r2SCAN+rVV10 predicts that BiTaS2 (space group P63/mmc) has a cell volume per atom of 21.5 Å³/atom.
r²SCAN gives HgPdTe (space group Pnma) a cell volume per atom of 25.1 Å³/atom.